Computed values

Hf$_2$Ni$_2$Au (space group P4/mbm), biaxially strained by -3% in the (100) plane by SG4 → electronic DOS in a window of about ±0.2 eV centered on the Fermi energy 0.495 states/eV per atom, strain-induced change in total energy 27.46 meV per atom, average in-plane normal stress (+ tensile, − compressive) -9.731 GPa